[MACE-MPA-0 (machine-learned potential)] Hf6NbVN8 in P2/m: bulk modulus = 262 GPa
[SevenNet-l3i5 (machine-learned potential)] Cr2AlAs in P21: bulk modulus = 152 GPa